Computed values

* AlF3(10-14)/Ge(110) heterojunction: r2SCAN+rVV10 with HSE06 band edges valence-band offset (AlF3 minus Ge) -7.62 eV, conduction-band offset (AlF3 minus Ge) 2.45 eV
* P6/mmm CoSn(0001) on Pnma GeSe(100): r2SCAN+rVV10 with HSE06 band edges (remark: this method failed a lab check: a barrier's change between two metals on one substrate) φBn 0.521 eV, φBp 0.811 eV
* ZrS2(0001)/cubic C(111) heterojunction: r2SCAN+rVV10 with HSE06 band edges valence-band offset (ZrS2 minus C) -0.0774 eV, conduction-band offset (ZrS2 minus C) -3.71 eV
* film of Nb3Al2C(110) on TiAl3(101): r2SCAN+rVV10 W_sep 3.45 J m-2, minimum distance across the interface d_min 2.00 Å, contact potential difference Φ(Nb3Al2C) − Φ(TiAl3) -0.191 eV